Compound & Case & Method & Remark & Thermodynamic transition level ε(-1/-2) relative to the 4H-SiC valence band maximum [eV] & Thermodynamic transition level ε(-2/-3) relative to the 4H-SiC valence band maximum [eV] \\
\hline
a Si vacancy near the interface of SiO2 on 4H-SiC(11-20) & 3.8 Å into the 4H-SiC from interface 2, at a site bonded to 4 C & TASK & one site in one model; the same calculation in HSE06 missed its lab check & 1.87 & 2.49 \\